W-substitutional Hf in freestanding ML 2H-WS$_{2}$
functional: HSE
lowest-energy charge state for a mid-gap Fermi level: -1 e
maximum stable charge state: 0.00 e
lowest accessible stable charge state q: -2 e

S-substitutional I in freestanding ML 2H-MoS$_{2}$
functional: HSE
remark: a further charge may be stable; a charge is only barely stable
lowest-energy charge state for a mid-gap Fermi level: 1 e
maximum stable charge state: 1 e
lowest accessible stable charge state q: -1 e

Cr_B in free-standing monolayer h-BN
functional: HSE
lowest-energy charge state for a mid-gap Fermi level: 0.00 e
maximum stable charge state: 0.00 e
lowest accessible stable charge state q: -1 e

interstitial carbon within the layer of free-standing single-layer 2H-WSe$_{2}$
functional: dielectric-dependent range-separated hybrid r2SCAN
lowest-energy charge state for a mid-gap Fermi level: 0.00 e
maximum stable charge state: 1 e
lowest accessible stable charge state q: 0.00 e

Mo-substitutional Ir in freestanding ML 2H-MoTe$_{2}$
functional: HSE
lowest-energy charge state for a mid-gap Fermi level: 0.00 e
maximum stable charge state: 1 e
lowest accessible stable charge state q: -1 e

Si_Se point defect in suspended monolayer 1T-PtSe$_{2}$
functional: HSE
lowest-energy charge state for a mid-gap Fermi level: 0.00 e
maximum stable charge state: 0.00 e
lowest accessible stable charge state q: -1 e

freestanding 1T-SnS$_{2}$ monolayer with one C adatom
functional: dielectric-dependent range-separated hybrid r2SCAN
remark: a further charge may be stable
lowest-energy charge state for a mid-gap Fermi level: 1 e
maximum stable charge state: 2 e
lowest accessible stable charge state q: -1 e